Cu (Fm-3m), Ni-S pair (Ni on Cu's site and S on Cu's site), 108-site supercell, 2.21 Å apart, on lattice sites 2.53 Å apart, sharing 4 host neighbours by r2SCAN (remark: this method missed its lab check on indium's pairs in Cu and Ag) => binding energy E_b (positive values indicate an attractive interaction) 0.124 eV
Rh (Fm-3m), Ti-H pair (Ti on Rh's site and interstitial H), 108-site supercell, 4.27 Å apart, sharing 1 host neighbour, H beside 6 Rh by PBEsol on rescaled r²SCAN geometries (remark: not checked against measurements) => binding energy E_b (positive values indicate an attractive interaction) 0.019 eV
Al (Fm3̄m), Co_Al-O_i pair, 108-site supercell, pair separation 3.37 Å, 2 common host neighbors, O coordinated by 4 Al by PBEsol on rescaled r²SCAN geometries (remark: not checked against measurements; too high if the lone guest has a lower state with a moment; may not be converged with the k-mesh) => binding energy E_b (positive values indicate an attractive interaction) 0.027 eV
single niobium adatom on suspended monolayer SnS₂ (1T polytype) without defects by HSE06+rVV10 on r²SCAN+rVV10 geometries (remark: the same calculation in r2SCAN+rVV10 missed its lab check; may not be converged; a lower state that displaces an atom of the sheet isn't counted) => binding energy at the most stable site, relative to the free atom (positive = bound) 5.67 eV
one Y atom on free-standing monolayer 1H-MoSe2 with a vacancy of one Mo and all its six Se neighbours by HSE06+rVV10 on r²SCAN+rVV10 geometries (remark: the same calculation in r2SCAN+rVV10 missed its lab check; the empty opening is metastable) => binding energy at the most stable site, relative to the free atom (positive = bound) 7.88 eV, energy at the penetration transition state, referenced to the free atom -7.71 eV, lowest-energy-site energy with respect to an adatom on the pristine monolayer -5.80 eV, energy of the penetration transition state referenced to the adatom on the pristine sheet -5.63 eV
Mo (Im-3m), Cu-S pair (Cu on Mo's site and S on Mo's site), 108-site supercell, 2.36 Å apart, on lattice sites 2.73 Å apart, sharing no host neighbours by RPBE on rescaled r²SCAN geometries (remark: the same calculation in r2SCAN missed its lab check on indium's pairs in Cu and Ag; may not be converged with the k-mesh) => binding energy E_b (positive values indicate an attractive interaction) -0.016 eV
Ru (P6₃/mmc), pair of substitutional Ti and S atoms on the Ru sublattice, supercell size: 96 sites by r2SCAN (remark: this method missed its lab check on indium's pairs in Cu and Ag) => maximum binding energy among the configurations examined (attraction positive) 0.343 eV
one Cl atom on freestanding graphene perforated by a six-carbon, single-hexagon pore by rev-vdW-DF2 on r²SCAN+rVV10 geometries (remark: barely checked against measurements; a lower site may be missing) => binding energy at the most stable site (relative to the free atom, positive if bound) 4.55 eV, ΔE relative to ½ Cl₂, deepest site -3.13 eV, relative stability vs an adatom on the pristine sheet at the deepest site (negative = more stable) -3.48 eV